Calculations on Ca2AgZn3Al4 (space group P-4m2) with r2SCAN meta-GGA yield a plasma energy of 5.87 eV, an rms electron group velocity at E_F of 8.42 ×10⁵ m/s, a ρλ of 12.4 ×10⁻¹⁶ Ω m², a plasma frequency along the direction where it is lowest of 5.42 eV, a highest plasma frequency ω_p in any direction of 6.09 eV and a ρ × λ (best axis) of 11.3 ×10⁻¹⁶ Ω m².
With r2SCAN meta-GGA, we obtain for tetragonal ZrTiAgAu (space group P4mm) a plasma energy of 3.39 eV, an rms electron group velocity at E_F of 3.78 ×10⁵ m/s, a ρλ of 17.4 ×10⁻¹⁶ Ω m², a plasma frequency along the direction where it is lowest of 2.93 eV, a highest plasma frequency ω_p in any direction of 3.59 eV and a ρ × λ (best axis) of 15.1 ×10⁻¹⁶ Ω m².
With r2SCAN meta-GGA, we obtain for La2Pt4AuAl3 (space group P-4m2) a plasma energy of 3.81 eV, an rms electron group velocity at E_F of 5.39 ×10⁵ m/s, a ρλ of 19.1 ×10⁻¹⁶ Ω m², a plasma frequency along the direction where it is lowest of 3.12 eV, a highest plasma frequency ω_p in any direction of 4.11 eV and a ρ × λ (best axis) of 16.1 ×10⁻¹⁶ Ω m².
With r2SCAN meta-GGA, we obtain for cubic Sr2Au6Al (space group Fm-3m) a plasma energy of 5.73 eV, an rms electron group velocity at E_F of 10.3 ×10⁵ m/s and a ρλ of 15.9 ×10⁻¹⁶ Ω m².
With r2SCAN meta-GGA, we obtain for Y2FeIr4Ge3 (space group P-4m2) a plasma energy of 2.15 eV, an rms electron group velocity at E_F of 2.59 ×10⁵ m/s, a ρλ of 30.1 ×10⁻¹⁶ Ω m², a plasma frequency along the direction where it is lowest of 1.65 eV, a highest plasma frequency ω_p in any direction of 2.36 eV and a ρ × λ (best axis) of 25.5 ×10⁻¹⁶ Ω m².
Calculations on trigonal Zr6ON (space group P-31c) with r2SCAN meta-GGA yield a plasma energy of 2.01 eV, an rms electron group velocity at E_F of 2.05 ×10⁵ m/s, a ρλ of 26.9 ×10⁻¹⁶ Ω m², a plasma frequency along the direction where it is lowest of 1.78 eV, a highest plasma frequency ω_p in any direction of 2.40 eV and a ρ × λ (best axis) of 20.1 ×10⁻¹⁶ Ω m².
Calculations on Mg5Ag4In (space group P4/mmm) with r2SCAN meta-GGA yield a plasma energy of 7.13 eV, an rms electron group velocity at E_F of 11.3 ×10⁵ m/s, a ρλ of 11.8 ×10⁻¹⁶ Ω m², a plasma frequency along the direction where it is lowest of 6.52 eV, a highest plasma frequency ω_p in any direction of 7.42 eV and a ρ × λ (best axis) of 10.9 ×10⁻¹⁶ Ω m².
Calculations on orthorhombic Y3Cu3Zn8 (space group Immm) with r2SCAN meta-GGA yield a plasma energy of 3.66 eV, an rms electron group velocity at E_F of 3.97 ×10⁵ m/s, a ρλ of 16.6 ×10⁻¹⁶ Ω m², a plasma frequency along the direction where it is lowest of 3.23 eV, a highest plasma frequency ω_p in any direction of 4.17 eV and a ρ × λ (best axis) of 13.7 ×10⁻¹⁶ Ω m².
With r2SCAN+rVV10, we obtain for monoclinic K2Th2PuTe6 (space group C2/m) a plasma energy of 0.65 eV, an rms electron group velocity at E_F of 1.13 ×10⁵ m/s, a ρλ of 184 ×10⁻¹⁶ Ω m², a plasma frequency along the direction where it is lowest of 0.46 eV, a highest plasma frequency ω_p in any direction of 0.76 eV and a ρ × λ (best axis) of 134 ×10⁻¹⁶ Ω m².
Calculations on orthorhombic Y2PdTe (space group Cmcm) with r2SCAN+rVV10 yield a plasma energy of 2.73 eV, an rms electron group velocity at E_F of 3.14 ×10⁵ m/s, a ρλ of 22.4 ×10⁻¹⁶ Ω m², a plasma frequency along the direction where it is lowest of 1.63 eV, a highest plasma frequency ω_p in any direction of 3.50 eV and a ρ × λ (best axis) of 14.1 ×10⁻¹⁶ Ω m².
Calculations on BaPd2SnBi (space group P21/m) with r2SCAN+rVV10 yield a plasma energy of 3.83 eV, an rms electron group velocity at E_F of 5.87 ×10⁵ m/s, a ρλ of 21.3 ×10⁻¹⁶ Ω m², a plasma frequency along the direction where it is lowest of 2.50 eV, a highest plasma frequency ω_p in any direction of 4.48 eV and a ρ × λ (best axis) of 15.7 ×10⁻¹⁶ Ω m².
Calculations on tetragonal PuS2 (space group P4/nmm) with r2SCAN meta-GGA yield a plasma energy of 3.80 eV, an rms electron group velocity at E_F of 6.00 ×10⁵ m/s, a ρλ of 23.4 ×10⁻¹⁶ Ω m², a plasma frequency along the direction where it is lowest of 0.14 eV, a highest plasma frequency ω_p in any direction of 4.66 eV and a ρ × λ (best axis) of 15.6 ×10⁻¹⁶ Ω m².
With r2SCAN meta-GGA, we obtain for YZr2Cu9 (space group R-3m) a plasma energy of 3.05 eV, an rms electron group velocity at E_F of 2.73 ×10⁵ m/s, a ρλ of 15.4 ×10⁻¹⁶ Ω m², a plasma frequency along the direction where it is lowest of 2.64 eV, a highest plasma frequency ω_p in any direction of 3.24 eV and a ρ × λ (best axis) of 13.5 ×10⁻¹⁶ Ω m².
Calculations on tetragonal CaY2Sb2 (space group P4/mbm) with r2SCAN+rVV10 yield a plasma energy of 1.52 eV, an rms electron group velocity at E_F of 3.21 ×10⁵ m/s, a ρλ of 72.2 ×10⁻¹⁶ Ω m², a plasma frequency along the direction where it is lowest of 1.27 eV, a highest plasma frequency ω_p in any direction of 1.63 eV and a ρ × λ (best axis) of 64.8 ×10⁻¹⁶ Ω m².
With r2SCAN+rVV10, we obtain for Sr4Ag3Bi8 (space group P-4m2) a plasma energy of 4.05 eV, an rms electron group velocity at E_F of 5.53 ×10⁵ m/s, a ρλ of 19.1 ×10⁻¹⁶ Ω m², a plasma frequency along the direction where it is lowest of 2.08 eV, a highest plasma frequency ω_p in any direction of 4.74 eV and a ρ × λ (best axis) of 14.7 ×10⁻¹⁶ Ω m².
With r2SCAN meta-GGA, we obtain for orthorhombic CaLaCu4 (space group Immm) a plasma energy of 4.41 eV, an rms electron group velocity at E_F of 4.93 ×10⁵ m/s, a ρλ of 13.7 ×10⁻¹⁶ Ω m², a plasma frequency along the direction where it is lowest of 3.57 eV, a highest plasma frequency ω_p in any direction of 4.95 eV and a ρ × λ (best axis) of 12.0 ×10⁻¹⁶ Ω m².